crystal & case & theory & remark & Bader charge of the reacting O atom at the transition state [e] & Bader charge of the reacting Ge atom at the transition state [e] \\
\hline
methylated amorphous SiO2 (a model of SiOCH), with 2.8 Si-CH3 and 1.4 OH per nm² & reaction O-H* + GeH4 → O-GeH3* + H2, 1.45 nm² cell & r2SCAN+rVV10 & one patch of a glass that a learned potential made; the slab may have a lower form & -1.48 & 1.56 \\